Simulation summary

Al3GaO4 (C2), -2% biaxial strain in the (001) plane by r2SCAN meta-GGA => onset energy of strong light absorption (abs. coeff. 10/μm) 2.783 eV, R at 589 nm 14.35 %, refractive index at 589 nm 2.220, k at 589 nm 0.000, refractive index at 193 nm 1.919, k at 193 nm 0.626
AgF4Sc (P4/mmm, tetragonal) by RS-DDH => onset energy of strong light absorption (abs. coeff. 10/μm) 7.326 eV, R at 589 nm 4.786 %, refractive index at 589 nm 1.560, k at 589 nm 0.000, refractive index at 193 nm 1.727, k at 193 nm 0.003